Task: estimate the DFT-r2SCAN result for a two-dimensional structure of Sb2Se2Te (uniaxial strain εyy = +1.5%, y in-plane and ⊥ shortest lattice vector).
Answer: electron band mass 0.12 m_e

Task: estimate the PBE+D3(BJ) result for ordered Al0.5Ga0.5As0.5P0.5 [Pmm2] (remark: doubtful).
Answer: electron band mass 0.37 m_e

Q: What does GFN1-xTB (tight binding) give for h-boron nitride ((0001)-plane biaxial strain: +3%)?
A: The electron band mass is 0.72 m_e.

Task: estimate the DFT (LDA) result for ordered Sc0.5In0.5N [P4/mmm] (remark: doubtful).
Answer: electron band mass 0.23 m_e

Task: estimate the BLYP+D3(BJ) result for ordered SnS1.5Se0.5 [Cm] (+2.4% biaxial strain in (100), no Poisson relaxation) (remark: doubtful).
Answer: electron band mass 0.37 m_e

Q: What does DFT-r2SCAN give for ordered Ge0.4Si0.6 [C2/m] (+2% biaxial strain in (001), no Poisson relaxation)?
A: The electron band mass is 0.26 m_e.

Task: estimate the DFT-PBEsol result for ordered Sn0.5Ge1.5SiN4 [Pm] (under uniaxial strain of +2.4% in the [100] direction).
Answer: electron band mass 0.31 m_e

Q: What does r2SCAN+D4 give for Li6S2HI [C2]?
A: The electron band mass is 0.47 m_e.